Calculated properties

BCl<sub>3</sub> adsorbate on the (110) face of fluorinated rutile SnO<sub>2</sub>, 4.7 terminal F/nm² and 4.7 bridging F/nm² (coverage 0.78 per nm², intact) was studied in r2SCAN+rVV10 (remark: at best metastable, as a reacted form is lower in r2SCAN+rVV10), where its deformation energy of the substrate equals 0.01 eV, its deformation energy of the adsorbate equals 0.01 eV, its interaction term of the adsorption energy, with adsorbate and surface in their deformed geometries equals -0.44 eV, its non-local dispersion part of the adsorption energy equals -0.26 eV, its change in vibrational zero-point energy (ZPE) due to adsorption equals 0.01 eV and its highest harmonic wavenumber of the adsorbate equals 957 cm-1.
benzene adsorbed on diamond(100)-(2×1), with one H on each dimer atom (coverage 0.99 per nm², intact) was studied in r2SCAN+rVV10, where its deformation energy of the substrate equals 0.00 eV, its deformation energy of the adsorbate equals 0.00 eV, its interaction term of the adsorption energy, with adsorbate and surface in their deformed geometries equals -0.40 eV and its non-local dispersion part of the adsorption energy equals -0.31 eV.
NH/Mo(110), clean surface (coverage 0.89 per nm², intact) was studied in r2SCAN+rVV10, where its deformation energy of the substrate equals 0.12 eV, its deformation energy of the adsorbate equals 0.01 eV, its interaction term of the adsorption energy, with adsorbate and surface in their deformed geometries equals -6.11 eV, its non-local dispersion part of the adsorption energy equals -0.14 eV, its change in vibrational zero-point energy (ZPE) due to adsorption equals 0.17 eV and its highest harmonic wavenumber of the adsorbate equals 3466 cm-1.
1,2,4-triazole adsorbed on amorphous Al2O3 with 7.2 OH per nm² (coverage 0.90 per nm², intact) was studied in r2SCAN+rVV10 (remark: one small patch, and a learned potential made the glass; the surface is metastable, as it has a lower form), where its deformation energy of the substrate equals 0.67 eV, its deformation energy of the adsorbate equals 0.08 eV, its interaction term of the adsorption energy, with adsorbate and surface in their deformed geometries equals -2.30 eV and its non-local dispersion part of the adsorption energy equals -0.25 eV.
Within r2SCAN+rVV10, BCl<sub>3</sub>/Rh(111), clean surface (coverage 1.01 per nm², intact) (remark: at best metastable, as a reacted form is lower in r2SCAN+rVV10) is found to have a deformation energy of the substrate of 0.22 eV, a deformation energy of the adsorbate of 1.49 eV, an interaction term of the adsorption energy, with adsorbate and surface in their deformed geometries of -3.46 eV, a non-local dispersion part of the adsorption energy of -0.56 eV, a change in vibrational zero-point energy (ZPE) due to adsorption of -0.01 eV and a highest harmonic wavenumber of the adsorbate of 612 cm-1.
Within r2SCAN+rVV10, tBuNH2 adsorbed on Ir(111), with a quarter layer of O in fcc hollows (2×2) (coverage 0.98 per nm², intact) is found to have a deformation energy of the substrate of 0.16 eV, a deformation energy of the adsorbate of 0.12 eV, an interaction term of the adsorption energy, with adsorbate and surface in their deformed geometries of -2.18 eV and a non-local dispersion part of the adsorption energy of -0.54 eV.
Within r2SCAN+rVV10, hexafluoroacetylacetone (enol) adsorbed on hydroxylated hexagonal La2O3(0001), with 10.0 OH per nm² (coverage 0.83 per nm², intact) (remark: one of several forms of this termination; the surface is metastable, as it has a lower form; a bond of the surface opens) is found to have a deformation energy of the substrate of 2.33 eV, a deformation energy of the adsorbate of 2.42 eV, an interaction term of the adsorption energy, with adsorbate and surface in their deformed geometries of -6.77 eV and a non-local dispersion part of the adsorption energy of -0.62 eV.
Within r2SCAN+rVV10, Nb(NtBu)(NEt2)3 adsorbed on α-cristobalite SiO2(101) with 4.9 single silanols per nm² (coverage 0.61 per nm², intact) (remark: at best metastable, as a reacted form is lower in r2SCAN+rVV10) is found to have a deformation energy of the substrate of 0.33 eV, a deformation energy of the adsorbate of 0.27 eV, an interaction term of the adsorption energy, with adsorbate and surface in their deformed geometries of -1.81 eV and a non-local dispersion part of the adsorption energy of -0.76 eV.
RuO4 adsorbed on bare Ru(0001) (coverage 0.99 per nm², intact) was studied in r2SCAN+rVV10 (remark: partly dissociated, with a bond stretched by over 18%; at best metastable, as a reacted form is lower in r2SCAN+rVV10), where its deformation energy of the substrate equals 0.44 eV, its deformation energy of the adsorbate equals 8.43 eV, its interaction term of the adsorption energy, with adsorbate and surface in their deformed geometries equals -14.14 eV, its non-local dispersion part of the adsorption energy equals -0.59 eV, its change in vibrational zero-point energy (ZPE) due to adsorption equals -0.04 eV and its highest harmonic wavenumber of the adsorbate equals 948 cm-1.
atomic S adsorbed on hydroxylated monoclinic HfO2(-111), with 2.3 terminal OH and 2.3 bridging OH per nm² (coverage 0.76 per nm²) was studied in r2SCAN+rVV10 (remark: a bond of the surface opens), where its deformation energy of the substrate equals 1.10 eV, its interaction term of the adsorption energy, with adsorbate and surface in their deformed geometries equals -3.36 eV, its non-local dispersion part of the adsorption energy equals -0.18 eV, its change in vibrational zero-point energy (ZPE) due to adsorption equals 0.05 eV and its highest harmonic wavenumber of the adsorbate equals 749 cm-1.
NH3 adsorbed on fluorinated anatase TiO2(001), with 4.7 terminal F per nm² (coverage 0.78 per nm², intact) was studied in r2SCAN+rVV10 (remark: the real surface's reconstruction is left out), where its deformation energy of the substrate equals 0.73 eV, its deformation energy of the adsorbate equals 0.01 eV, its interaction term of the adsorption energy, with adsorbate and surface in their deformed geometries equals -2.07 eV, its non-local dispersion part of the adsorption energy equals -0.19 eV, its change in vibrational zero-point energy (ZPE) due to adsorption equals 0.13 eV and its highest harmonic wavenumber of the adsorbate equals 3567 cm-1.
Ti(NMe2)4 adsorbed on a free monolayer of MoS2 (coverage 0.72 per nm², intact) was studied in r2SCAN+rVV10, where its deformation energy of the substrate equals 0.00 eV, its deformation energy of the adsorbate equals 0.04 eV, its interaction term of the adsorption energy, with adsorbate and surface in their deformed geometries equals -0.72 eV and its non-local dispersion part of the adsorption energy equals -0.57 eV.
atomic Cl adsorbed on Si0.5Ge0.5(100), with OH on each dimer's Si and H on its Ge, on alternate sides of the row (coverage 0.82 per nm²) was studied in r2SCAN+rVV10 (remark: one random arrangement of the alloy; a bond of the surface opens), where its deformation energy of the substrate equals 2.74 eV, its interaction term of the adsorption energy, with adsorbate and surface in their deformed geometries equals -5.10 eV, its non-local dispersion part of the adsorption energy equals -0.16 eV, its change in vibrational zero-point energy (ZPE) due to adsorption equals 0.03 eV and its highest harmonic wavenumber of the adsorbate equals 508 cm-1.
Within r2SCAN+rVV10, CF<sub>3</sub>COOH adsorbed on β-Si<sub>3</sub>N<sub>4</sub>(0001) carrying 6.0 F atoms and 6.0 NH groups per square nanometre (coverage 0.67 per nm², intact) is found to have a deformation energy of the substrate of 0.05 eV, a deformation energy of the adsorbate of 0.01 eV, an interaction term of the adsorption energy, with adsorbate and surface in their deformed geometries of -0.70 eV and a non-local dispersion part of the adsorption energy of -0.26 eV.
NH<sub>2</sub>/Pd(111), clean surface (coverage 0.95 per nm², intact) was studied in r2SCAN+rVV10, where its deformation energy of the substrate equals 0.10 eV, its deformation energy of the adsorbate equals 0.03 eV, its interaction term of the adsorption energy, with adsorbate and surface in their deformed geometries equals -2.76 eV, its non-local dispersion part of the adsorption energy equals -0.18 eV, its change in vibrational zero-point energy (ZPE) due to adsorption equals 0.19 eV and its highest harmonic wavenumber of the adsorbate equals 3527 cm-1.
W(NtBu)2(NMe2)2 adsorbed on bare TiN(100) (coverage 0.56 per nm², intact) was studied in r2SCAN+rVV10, where its deformation energy of the substrate equals 0.78 eV, its deformation energy of the adsorbate equals 3.17 eV, its interaction term of the adsorption energy, with adsorbate and surface in their deformed geometries equals -7.16 eV and its non-local dispersion part of the adsorption energy equals -1.42 eV.